Computed values

ordered ZnSnAs1.5P0.5 [C2, monoclinic] by derived from HSE06, and from the study of doping limits (r²SCAN+rVV10, against HSE06's band edges) → energy span from the hole-doping limit to the electron-doping limit 1.23 eV
CdSiP2 [I-42d] by derived from HSE06+D3, and from the study of doping limits (r²SCAN, against HSE06's band edges) → energy span from the hole-doping limit to the electron-doping limit 2.08 eV
Ag2HgSI2 [Cmc2_1, orthorhombic] by derived from HSE06, and from the study of doping limits (r²SCAN+rVV10, against HSE06's band edges) → energy span from the hole-doping limit to the electron-doping limit 1.00 eV
TiSnO4 [P-421m] by derived from HSE06, and from the study of doping limits (r²SCAN, against HSE06's band edges) → energy span from the hole-doping limit to the electron-doping limit 2.27 eV
wurtz-stannite Cu2MgSiS4 by derived from HSE06, and from the study of doping limits (r²SCAN+rVV10, against HSE06's band edges) → energy span from the hole-doping limit to the electron-doping limit 0.92 eV
Ga3AlN4 [Pm] by derived from HSE06, and from the study of doping limits (r²SCAN, against HSE06's band edges) → energy span from the hole-doping limit to the electron-doping limit 4.28 eV
rock-salt CaTe [Fm-3m] by derived from HSE06, and from the study of doping limits (r²SCAN, against HSE06's band edges) → energy span from the hole-doping limit to the electron-doping limit 3.95 eV
Sr2ZnGe2O7 [P-42_1m, tetragonal] by derived from HSE06, and from the study of doping limits (r²SCAN, against HSE06's band edges) → energy span from the hole-doping limit to the electron-doping limit 2.92 eV